Computed values

crystal; symmetry; system; measured; theory; electron affinity χ [eV]
(001)-oriented α-cristobalite silica surface; -; 7.1 Å thick film; SiO2 (amorphous): electron affinity 0.9 eV (300 K, approximate); DFT (PBE); 4.55
Cs2NaBr3; P-3m1; (11-20) surface, 9.5 Å film; -; DFT (PBEsol); 1.66
(110)-oriented ferroelectric sodium nitrite surface; -; 15.2 Å thick film; -; DFT (PBE); 3.38
Si3C2Ge; Imm2; (100) surface, 8.1 Å film; -; DFT (r2SCAN); 4.96